Simulation summary

zincite (ZnO), Va$_\text{O}$, charge +1, spin 1/2, about C3v symmetry, nucleus: Zn with 3 O at 1.93 to 1.94 Å, with the most spin, mean of 3 alike
functional: HSE
remark: this charge is never the stable one
⁶⁷Zn quadrupolar coupling constant C$_Q$: 44.0 MHz
EFG asymmetry (V$_{xx}$ − V$_{yy}$)/V$_{zz}$: 0.06
spin-up minus spin-down electron count in the atom's Voronoi cell: 0.162 electrons
integrated s spin density inside the atomic PAW sphere: 0.016 electrons
p-orbital spin population in the atom's PAW sphere: 0.025 electrons
atomic d spin population ρ$_d$ (PAW sphere): 0.007 electrons